Computed values

* Sn4VS10 in C2/m, sheet, N = 2 layers: LDA total magnetic moment per atom 0.07 μB per atom
* FeCo, (001) film, ~8 Å thick ({110} of the parent cubic lattice): PBEsol total magnetic moment per atom 2.18 μB per atom
* FeMnCaAs2(100) in I-4m2, d_slab = 5.7 Å: LDA total magnetic moment per atom 0.89 μB per atom
* bcc Fe in Im-3m: AM05 total magnetic moment per atom 2.18 μB per atom [experimental value: saturation moment per atom = 2.22 μB (from saturation magnetisation)]
* CuMgO3(0001) in R-3, d_slab = 18.2 Å: r2SCAN+D3(BJ) total magnetic moment per atom 0.20 μB per atom
* CuAu2Pt3, (100) film, approximately 9 Å thick, indexed in the ordered unit cell, with Ni on the outermost Au sites: PBE total magnetic moment per atom 0.22 μB per atom
* CoFeO4 in P2/m: PBE+D3(BJ) total magnetic moment per atom 0.50 μB per atom
* Mn2As, (100) film, about 7 Å thick, with copper in place of the outermost manganese: PBE total magnetic moment per atom 1.31 μB per atom
* PdCoFe2 in P4/mmm: PBE total magnetic moment per atom 1.92 μB per atom
* CrSBr in Pmmn, sheet, 2 layers: HSE06 total magnetic moment per atom 1.00 μB per atom
* L12 FeNi3(111), d_slab = 4.0 Å: LDA total magnetic moment per atom 1.16 μB per atom
* Fe3Ge(111) in Pm-3m, d_slab = 8.3 Å: PBE total magnetic moment per atom 1.66 μB per atom
* PdNi in R-3m: LDA total magnetic moment per atom 0.53 μB per atom
* TaVO4(010) in Cmmm, d_slab = 6.7 Å: PBEsol total magnetic moment per atom 0.33 μB per atom
* monoclinic NiNaO2(100), d_slab = 5.0 Å: vdW-DF-cx total magnetic moment per atom 0.25 μB per atom
* PtCoMn2Fe4 in P4/mmm: r2SCAN total magnetic moment per atom 2.60 μB per atom
* Na2CuF4 in P21/c: revPBE total magnetic moment per atom 0.14 μB per atom
* Fe3Ni2 in R-3m, (0001) surface, 8.1 Å film: PBEsol total magnetic moment per atom 1.99 μB per atom
* rutile MoO2 in P4_2/mnm: PBEsol total magnetic moment per atom 0.62 μB per atom
* Co2SrAs2 in I4/mmm: vdW-DF-cx total magnetic moment per atom 0.19 μB per atom
* CdCl2-type CoCl2 in R-3m, sheet, 1-layer slab: vdW-DF-cx total magnetic moment per atom 1.00 μB per atom
* VHfO4(100) in P2_1, d_slab = 4.8 Å: r2SCAN total magnetic moment per atom 0.17 μB per atom
* Al2NiCo in P4/mmm: PBE total magnetic moment per atom 0.13 μB per atom
* CsMn2P2 in I4/mmm: LDA total magnetic moment per atom 0.74 μB per atom
* NiCoMn2(110) in P4/mmm, d_slab = 4.0 Å: LDA total magnetic moment per atom 2.25 μB per atom
* Fe2CoNi in Imm2, (100) surface, 7.4 Å film: LDA total magnetic moment per atom 1.91 μB per atom
* YPrH6 in P4/mmm: PBE total magnetic moment per atom 0.26 μB per atom
* Cr3Ag2Se5STe in P31m: rev-vdW-DF2 total magnetic moment per atom 0.14 μB per atom
* LiNbO3-type SnMnO3: PBE+U (remark: not the ground state) total magnetic moment per atom 1.00 μB per atom
* Al6CoIr5(010) in Cmmm, d_slab = 19.1 Å: r2SCAN total magnetic moment per atom 0.06 μB per atom
* rutile-type VF2(001), d_slab = 6.6 Å: PBE total magnetic moment per atom 1.00 μB per atom
* Zn3Eu(110) in Fm-3m, d_slab = 7.0 Å: PBEsol total magnetic moment per atom 1.80 μB per atom